First-principles data

| Compound | Space group | Theory | Result |
|---|---|---|---|
| Sc15W16MoN48 | P1 | r2SCANh | density 7.90 g/cm^3; formation energy ΔE_cp relative to the most competing phases 73 meV per atom |
| NaRh4As12 | Im-3, #204 | r2SCAN+rVV10 | density 7.15 g/cm^3; formation energy ΔE_cp relative to the most competing phases 6 meV per atom; cohesive energy per atom 4.10 eV per atom; DOS at the Fermi level 0.33 per eV per atom |